Computed values

Nb$_4$Mo$_3$TaHf$_4$ (#107) / TM (remark: doubtful: it includes the strain energy of another functional's geometry) / energy of mixing from HfTaNb and HfMoNb in the P4/nmm structure: 9.741 meV/atom